Computed values

1. 1T-SnSeS: r²SCAN+rVV10 electron mass (in the ab plane) 0.34 m_e, electron mass (along c) 0.67 m_e
2. Rb$_2$O$_3$H (space group #69): r2SCAN electron mass (along c) 4.5 m_e, electron mass (along b) 6.0 m_e, electron mass (along a) 11 m_e
3. MnTl$_2$Te$_2$ (space group #72): r²SCAN+rVV10 electron mass (along a) 0.43 m_e, electron mass (along c) 0.97 m_e, electron mass (along b) 1.2 m_e
4. CaN$_2$H$_4$ (space group #14): r2SCAN electron mass (at 4° from a) 0.47 m_e, electron mass (across that direction) 0.49 m_e